Computed values

Ti2MnCu (P4/mmm)
functional: r²SCAN
Ti 3d PDOS per atom integrated over occupied states: 3.0
occupied Ti 3d band centre relative to E_F: -1.64 eV
Mn 3d PDOS per atom integrated over occupied states: 5.8
occupied Mn 3d band centre relative to E_F: -2.00 eV
Cu 3d PDOS per atom integrated over occupied states: 9.6
occupied Cu 3d band centre relative to E_F: -3.56 eV

LaSc2In2 (P4/mbm)
functional: r²SCAN
In 5s PDOS per atom integrated over occupied states: 1.2
occupied In 5s band centre relative to E_F: -5.87 eV
In 5p PDOS per atom integrated over occupied states: 2.5
occupied In 5p band centre relative to E_F: -2.06 eV